[hybrid DFT (HSE06)] CsIO3 in Pmn21, (100) surface, 13.1 Å film: surface energy = 0.18 J/m2